Computed values

crystal; space group; case; theory; remark; result
Mo₇Cr; R3̄m, rhombohedral; W-for-Cr substitution (W_Cr), sublattice concentration 1/4; r2SCAN+rVV10; -; DOS within ~0.4 eV of E_F 0.649 states/eV per atom
Ag2HgSnS4; Pmn21; Bi substituting for Sn, 1 in 4; r2SCAN; -; substitutional energy 1.50 eV
(112̄0)-oriented CsRb₃Au₄ surface; R3̄m, rhombohedral; t_film = 11.5 Å; HSE06; -; surface energy γ 0.15 J m-2
Rh₃PtGa₂; P2/m, monoclinic; neutral Ga antisite on the Pt site (Ga_Pt), relative to the pure elements, supercell of 24 atoms; optB86b-vdW; doubtful: it includes the strain energy of another functional's geometry; ΔE_f -0.90 eV
TaW₂Mo₈; C2/m, monoclinic; -; PBEsol; -; calculated energy band gap 0.00 eV
Ag₂CuAl₂; R3m, rhombohedral; neutral vacant Ag site (Va_Ag) (next to 9 Ag and 3 Cu), relative to the pure elements, supercell of 35 atoms; r2SCAN+SOC; doubtful: it includes the strain energy of another functional's geometry; ΔE_f 0.97 eV
HfPtSi; P21/m; -; r2SCAN; -; DOS within ~0.4 eV of E_F 0.249 states/eV per atom
LuF₃; Pm3̄m, cubic; neutral vacant F site (Va_F), cell size N_atoms = 32; r2SCAN+D3(BJ)-ATM; -; cell spin magnetic moment 1 Bohr magnetons
La₂Rh₄Ga₃Al; P4̄m2, tetragonal; neutral Al antisite on the Rh site (Al_Rh) (site 1 of 3), cell size N_atoms = 30; r2SCAN; -; "average nearest-neighbor outward relaxation at the defect site 0.066 Å; maximum host-atom displacement 0.163 Å"
HfTi₃C₂N₂; R3m, rhombohedral; -; optB86b-vdW; doubtful: it includes the strain energy of another functional's geometry; heat of formation -1.47 eV/atom
Hf5ZrFeAs2; Amm2; -; PET-OMat-S (machine-learned potential); -; "Hill-averaged shear modulus G_H 61.46 GPa; aggregate Young's modulus Y (VRH) 159.1 GPa; highest Gamma-point phonon wavenumber of the calculated cell 222.1 cm-1; energy of mixing ΔE_mix (reference states: Zr₆FeAs₂ and Hf₆FeAs₂, both in space group P6̄2m) 15.34 meV atom⁻¹; VRH Poisson's ratio 0.294; longitudinal wave speed c_L in a polycrystal 4.263 km s⁻¹"
Ti₂CoPd; P4/mmm, tetragonal; Hf-for-Ti substitution (Hf_Ti), sublattice concentration 1/16; r2SCAN; doubtful; "DOS within ~0.4 eV of E_F 0.892 states/eV per atom; spin polarization P close to the Fermi level 16.94 %; cell spin magnetic moment 5.375 Bohr magnetons; largest local magnetic moment (spin contribution) 1.319 Bohr magnetons"
Y₃Ru₃Ga₈; C2/m, monoclinic; neutral Ga antisite on the Ru site (Ga_Ru) (6-fold site), relative to the pure elements, supercell of 28 atoms; r2SCAN; -; ΔE_f 0.29 eV
SrPdCuAsSb; P4/nmm, tetragonal; -; PBEsol; -; compression modulus 84 GPa
Hf2MoFe3; R-3m; -; r2SCAN; not the ground state; "DOS within ~0.4 eV of E_F 0.678 states/eV per atom; spin polarization P close to the Fermi level 19.89 %; largest local magnetic moment (spin contribution) 2.412 Bohr magnetons"
MnFe4PtNi4; P4mm; (110) surface, 5.4 Å film; r2SCAN; -; work function φ 4.63 eV
CdZnO₂; R3m, rhombohedral; -; r2SCAN; -; "a 6.725 Å; unit cell dimension c 34.04 Å"
HfTaNi₆; P6̄m2, hexagonal; neutral vacant Ni site (Va_Ni) (site 2 of 2), relative to the pure elements, supercell of 24 atoms; vdW-DF-cx; doubtful: it includes the strain energy of another functional's geometry; ΔE_f 2.01 eV
(1 1 0)-oriented Y₅Bi₄Se surface; I4/m, tetragonal; t_film = 20.6 Å; PBEsol; -; surface energy γ 0.86 J m-2
Pd5SnSi; P4/mmm; Zn substituting for Si, 1 in 4; HSE06; -; DOS within ~0.4 eV of E_F 0.191 states/eV per atom
(112̄0)-oriented MoRuGe surface; P6̄m2, hexagonal; t_film = 4.2 Å; HSE06; -; calculated energy band gap 0.00 eV
Sn5BiSb4; Fmmm; As substituting for Sn (next to 1 Bi and 5 Sb), 1 in 15; r2SCAN; -; "a 6.145 Å; lattice parameter b 6.200 Å; unit cell dimension c 30.89 Å; volumetric strain based on volume per atom 0.018 %"
(1 0 1)-oriented ThAsS surface; P4/nmm, tetragonal; t_film = 10.7 Å; r2SCAN; -; work function φ 3.98 eV
Sr₅Ga₂Al₃Sn; P6̄m2, hexagonal; Zn-for-Ga substitution (Zn_Ga), sublattice concentration 1/6; r2SCAN; -; DOS within ~0.4 eV of E_F 0.348 states/eV per atom